At the DFT-r2SCAN level, monoclinic Ga2NiLa8 (C2/m, monoclinic) shows an elastic constant C11 of 48.5 GPa, an elastic constant C12 of 34.7 GPa, an elastic constant C13 of 22.4 GPa, an elastic constant C22 of 62.1 GPa, an elastic constant C23 of 39.6 GPa and an elastic constant C33 of 55.0 GPa.
According to r2SCAN+rVV10, monoclinic CsDy(C2O4)(SO4)·H2O (P21/c, monoclinic) has an elastic constant C46 of -0.7 GPa.
According to DFT-r2SCAN, Tb4Fe3B6 (C2/m) has an elastic constant C11 of 283 GPa, an elastic constant C12 of 38.5 GPa, an elastic constant C13 of 38.4 GPa, an elastic constant C22 of 283 GPa, an elastic constant C23 of 24.8 GPa and an elastic constant C33 of 178 GPa.
According to DFT-r2SCAN, FeCo2 (Cmcm) has an elastic constant C11 of 373 GPa, an elastic constant C12 of 73.9 GPa, an elastic constant C13 of 153 GPa, an elastic constant C22 of 372 GPa, an elastic constant C23 of 153 GPa and an elastic constant C33 of 292 GPa.